Task: estimate the r2SCAN with independent particles and HSE06's gap result for germanium disulfide (GeS₂) [Pnma] (gap: HSE06, wavelength: 589, thickness: 500).
Answer: spread of the onset of absorption between polarisations 0.64 eV, absorption coefficient at 589 nm 0.00 per μm, limiting solar efficiency of a film 500 nm thick 6.0 % and electronic permittivity by independent particles 5.37

Q: What does r2SCAN+rVV10 with independent particles and HSE06's gap give for TlAgTe [Pnma] (gap: HSE06, wavelength: 589, thickness: 500)?
A: The spread of the onset of absorption between polarisations is 0.09 eV, the absorption coefficient at 589 nm is 34.11 per μm, the limiting solar efficiency of a film 500 nm thick is 26.2 % and the electronic permittivity by independent particles is 14.33.

Task: estimate the r2SCAN with independent particles and HSE06's gap result for HgAsS3 [P-1] (gap: HSE06, wavelength: 589, thickness: 500).
Answer: spread of the onset of absorption between polarisations 0.08 eV, absorption coefficient at 589 nm 0.00 per μm, limiting solar efficiency of a film 500 nm thick 6.3 % and electronic permittivity by independent particles 7.86

Task: estimate the r2SCAN with independent particles and HSE06's gap result for niobium oxide dibromide (NbOBr₂) [P-1] (gap: HSE06, wavelength: 589, thickness: 500).
Answer: spread of the onset of absorption between polarisations 1.39 eV, absorption coefficient at 589 nm 1.50 per μm, limiting solar efficiency of a film 500 nm thick 13.4 % and electronic permittivity by independent particles 5.53

Q: What does an independent-particle absorption spectrum (r2SCAN, shifted to G0W0's gap) give for LaOS [C2/m]?
A: The spread of the onset of absorption between polarisations is 0.18 eV and the calculated height of the onset of absorption above the band gap is 0.35 eV.

Q: What does r2SCAN with independent particles and HSE06's gap give for CaCdPI [P6₃mc] (gap: HSE06, wavelength: 589, thickness: 500)?
A: The spread of the onset of absorption between polarisations is 0.51 eV, the absorption coefficient at 589 nm is 0.00 per μm, the limiting solar efficiency of a film 500 nm thick is 16.2 % and the electronic permittivity by independent particles is 6.34.

Q: What does r2SCAN with independent particles and G0W0's gap give for RbB₅C [Pm] (gap: G0W0, wavelength: 1550, thickness: 500)?
A: The spread of the onset of absorption between polarisations is 0.82 eV, the absorption coefficient at 1550 nm is 0.00 per μm, the limiting solar efficiency of a film 500 nm thick is 4.0 % and the electronic permittivity by independent particles is 5.78.

Q: What does r2SCAN with independent particles and HSE06's gap give for Hg₃GeF₆ [C2/m]?
A: The spread of the onset of absorption between polarisations is 0.69 eV.

Q: What does r2SCAN with independent particles and HSE06's gap give for K₃CuAu₂As₂ [C2/m] (gap: HSE06, wavelength: 589, thickness: 500)?
A: The spread of the onset of absorption between polarisations is 1.00 eV, the absorption coefficient at 589 nm is 7.21 per μm, the limiting solar efficiency of a film 500 nm thick is 27.1 % and the electronic permittivity by independent particles is 8.04.

Task: estimate the r2SCAN+D4 with independent particles and HSE06's gap result for tungsten trioxide (WO₃) [P6mm].
Answer: spread of the onset of absorption between polarisations 0.15 eV

Q: What does an independent-particle absorption spectrum (r2SCAN, shifted to HSE06's gap) give for tetragonal zircon bismuth vanadate [I4₁/amd]?
A: The spread of the onset of absorption between polarisations is 0.12 eV, the absorption coefficient at 589 nm is 0.00 per μm, the birefringence at 589 nm is 0.289 and the calculated height of the onset of absorption above the band gap is 0.00 eV.

Q: What does r2SCAN with independent particles and HSE06's gap give for boron sulfide (B₂S₃) [P6₃/mcm] (gap: HSE06, wavelength: 589, thickness: 500)?
A: The spread of the onset of absorption between polarisations is 0.96 eV, the absorption coefficient at 589 nm is 0.05 per μm, the limiting solar efficiency of a film 500 nm thick is 15.0 % and the electronic permittivity by independent particles is 5.34.

Q: What does r2SCAN with independent particles and HSE06's gap give for Ra₅Ba₃Te₈I₈ [Cm] (gap: HSE06, wavelength: 589, thickness: 500)?
A: The spread of the onset of absorption between polarisations is 1.51 eV, the absorption coefficient at 589 nm is 40.95 per μm, the limiting solar efficiency of a film 500 nm thick is 29.9 % and the electronic permittivity by independent particles is 7.07.

Q: What does r2SCAN+D4 with independent particles and HSE06's gap give for SbTeI [C2/m]?
A: The spread of the onset of absorption between polarisations is 0.15 eV.

Q: What does r2SCAN+rVV10 with independent particles and G0W0's gap give for Cs₂ScInBr₆ [Fm-3m] (gap: G0W0, wavelength: 589, thickness: 500)?
A: The spread of the onset of absorption between polarisations is 0.00 eV, the absorption coefficient at 589 nm is 0.00 per μm, the electronic permittivity by independent particles is 3.38 and the Abbe number is 23.1.

Task: estimate the r2SCAN with independent particles and HSE06's gap result for InSn₂SbO₈ [C2/m] (gap: HSE06, wavelength: 589, thickness: 500).
Answer: spread of the onset of absorption between polarisations 0.71 eV, absorption coefficient at 589 nm 0.00 per μm, limiting solar efficiency of a film 500 nm thick 1.2 %, electronic permittivity by independent particles 3.78 and Abbe number 28.7